Within PET-MAD-S 1.6 (machine-learned potential), Ca3NBi (space group P63/mmc) is found to have a lowest optical phonon at the zone centre (negative if imaginary) of 52.48 cm⁻¹.